Simulation summary

Si(100)-(2×1), with one F on each dimer atom, etch step F2(g) → F (on a further Ge and a further Si) + F (on a further Si), with the surface's Ge-Si parted (the first reaction of F2 near the Si-Ge back bond of (*Ge)SiF3; once the site has reacted with 2 F2; Ge in place of three of the site's Si neighbours), 1.18 nm² cell by rev-vdW-DF2//r2SCAN+rVV10 (remark: not checked against measurements) → ΔE<sub>ads</sub> before reaction (negative if bound) -0.10 eV, energy of the product relative to the separated reactants -5.69 eV
α-cristobalite SiO2(101) with 4.9 single silanols per nm², reaction O-SiMe2(NMe2)* + N2H4 → O-SiMe2(NHNH2)* + HNMe2 (co-reactant's ligand exchange; following O-H* + SiMe2(NMe2)2 → O-SiMe2(NMe2)* + HNMe2; the grafted Si is bonded to one O of the surface), 1.63 nm² cell by ωB97M-V//r2SCAN+rVV10 with a CCSD(T) cluster correction (remark: not checked against measurements) → adsorption energy of the reactant before it reacts (negative values mean binding) -0.80 eV, reaction energy from separated reactants to separated products 0.24 eV, pre-desorption reaction energy, from separated reactants to adsorbed products -0.15 eV, energy of desorption of the gaseous product 0.40 eV